- ScMg2In5 (I4/mmm): r2SCAN meta-GGA unscreened intraband plasma energy 6.72 eV, minimum unscreened plasma energy over polarizations 6.39 eV, lowest bulk plasmon energy 11.67 eV, plasmonic quality factor −ε1/ε2 at 633 nm 1.0, percentage of solar radiation absorbed by an opaque slab 21 %, T_vis of a 10 nm film 17 %
- tetragonal Hf2FeZn (#123): r2SCAN meta-GGA unscreened intraband plasma energy 3.97 eV, minimum unscreened plasma energy over polarizations 3.65 eV, lowest bulk plasmon energy 17.45 eV, percentage of solar radiation absorbed by an opaque slab 47 %, T_vis of a 10 nm film 23 %, width of the photon-energy range with hyperbolic dispersion 0.00 eV
- cubic Fe6NiGaN2 (#225): r2SCAN meta-GGA unscreened intraband plasma energy 3.12 eV, lowest bulk plasmon energy 14.22 eV, percentage of solar radiation absorbed by an opaque slab 47 %, T_vis of a 10 nm film 29 %, mean imaginary dielectric constant ε₂ due to interband transitions at wavelengths of 800 to 2500 nm 31
- Pd3Al2 (P63/mmc): r2SCAN meta-GGA unscreened intraband plasma energy 3.61 eV, minimum unscreened plasma energy over polarizations 3.31 eV, lowest bulk plasmon energy 16.84 eV, plasmonic quality factor −ε1/ε2 at 633 nm 0.31, percentage of solar radiation absorbed by an opaque slab 36 %, T_vis of a 10 nm film 22 %
- monoclinic La3Pd4Zn4 (#12): r2SCAN meta-GGA unscreened intraband plasma energy 3.86 eV, minimum unscreened plasma energy over polarizations 3.28 eV, lowest bulk plasmon energy 11.11 eV, plasmonic quality factor −ε1/ε2 at 633 nm 0.73, percentage of solar radiation absorbed by an opaque slab 36 %, T_vis of a 10 nm film 37 %
- Sr3Al2SnSi (Imm2): r2SCAN meta-GGA unscreened intraband plasma energy 2.30 eV, minimum unscreened plasma energy over polarizations 0.82 eV, lowest bulk plasmon energy 0.67 eV, interband absorption edge 0.65 eV, spectral width of the transmission window above the plasmon 0.00 eV, percentage of solar radiation absorbed by an opaque slab 59 %
- monoclinic Sc4RhPd5 (#12): r2SCAN meta-GGA unscreened intraband plasma energy 3.33 eV, minimum unscreened plasma energy over polarizations 3.12 eV, lowest bulk plasmon energy 10.43 eV, plasmonic quality factor −ε1/ε2 at 633 nm 0.06, percentage of solar radiation absorbed by an opaque slab 44 %, T_vis of a 10 nm film 30 %
- cubic CaBe13 (#226): r2SCAN meta-GGA unscreened intraband plasma energy 3.07 eV, lowest bulk plasmon energy 16.96 eV, plasmonic quality factor −ε1/ε2 at 633 nm 0.00, percentage of solar radiation absorbed by an opaque slab 45 %, T_vis of a 10 nm film 21 %, mean imaginary dielectric constant ε₂ due to interband transitions at wavelengths of 800 to 2500 nm 27
- cubic Mg8Ni4B (#227): r2SCAN meta-GGA unscreened intraband plasma energy 3.33 eV, lowest bulk plasmon energy 13.19 eV, plasmonic quality factor −ε1/ε2 at 633 nm 0.40, percentage of solar radiation absorbed by an opaque slab 32 %, T_vis of a 10 nm film 19 %, mean imaginary dielectric constant ε₂ due to interband transitions at wavelengths of 800 to 2500 nm 46
- tetragonal Ca2AuSb (#123): r²SCAN+rVV10 unscreened intraband plasma energy 4.09 eV, minimum unscreened plasma energy over polarizations 2.25 eV, lowest bulk plasmon energy 11.99 eV, plasmonic quality factor −ε1/ε2 at 633 nm 0.42, percentage of solar radiation absorbed by an opaque slab 41 %, T_vis of a 10 nm film 33 %
- orthorhombic Ba6Mg5In (#71): r2SCAN meta-GGA unscreened intraband plasma energy 2.81 eV, minimum unscreened plasma energy over polarizations 2.51 eV, lowest bulk plasmon energy 8.51 eV, plasmonic quality factor −ε1/ε2 at 633 nm 0.24, percentage of solar radiation absorbed by an opaque slab 41 %, T_vis of a 10 nm film 37 %
- tetragonal TaMoSb (#129): r²SCAN+rVV10 unscreened intraband plasma energy 2.98 eV, minimum unscreened plasma energy over polarizations 2.40 eV, lowest bulk plasmon energy 20.42 eV, percentage of solar radiation absorbed by an opaque slab 44 %, T_vis of a 10 nm film 17 %, width of the photon-energy range with hyperbolic dispersion 0.00 eV